Computed values

## tetragonal SrCaZr2O6 (#121), uniaxial strain ∥ [001]: +1%
GGA-PBEsol results
a: 5.661 Å
c lattice constant: 8.370 Å
crystal density: 5.028 g cm⁻³
mean nearest-neighbor separation: 2.176 Å
distance from oxygen to the closest atom in its first coordination shell: 2.083 Å
first-shell O bond distance (max.): 2.093 Å

## orthorhombic HfNbC2 (#59)
r2SCAN meta-GGA results
DOS within ~0.4 eV of EF: 0.280 states/eV per atom

## monoclinic HfZr6TiN8 (#10)
AM05 results
DOS within ~0.4 eV of EF: 0.339 states/eV per atom

## In2GaP3 (P3m1)
GGA-PBE results
formation enthalpy: -0.27 eV atom⁻¹